We ran HSE06 on r²SCAN geometries on an O atom (bonded to 2 In and 1 Ga at 1.85 to 2.16 Å) in a-InGaZnO4 (low density, 4.75 g/cc) (pristine, quenched model 4) (remark: such values missed their lab check; a learned potential made the glass) and found that its NQCC C_Q for ¹⁷O is 5.01 MHz.